ordered Hf0.5Zr0.5O2 (space group Pc, No. 7), F–vacancy defect pair (F_O–V_O), polar orthorhombic phase, Hf and Zr in alternate (001) planes, charge 0, spin 1/2, on the O site with 2 Hf and 1 Zr at a mean 2.11 Å and the O site with 2 Hf and 2 Zr at a mean 2.19 Å, about C1 symmetry, nucleus: Zr with 7 O at 2.03 to 2.30 Å, 3.56 Å from the atom with the most spin by PBEsol on HSE06 geometries (remark: hardly checked against measurements for such a metal; much of the isotropic part may be the PAW potential's error; the isotropic part is numerically unsure by about 3 MHz; the orbital term is left out, and may be large; the isotropic part lacks core polarization) -> a_iso(⁹¹Zr) -8.41 MHz
monoclinic zirconium oxide (space group P21/c, No. 14), H–O defect pair (H_i–O_i), charge 0, spin 1/2, about C1 symmetry, nucleus: Zr with 7 O at 2.04 to 2.30 Å, 2.22 Å from the atom with the most spin by HSE06 hybrid DFT (remark: this charge is never the stable one; the isotropic part is numerically unsure by about 3 MHz; the isotropic part lacks core polarization) -> a_iso(⁹¹Zr) 7.77 MHz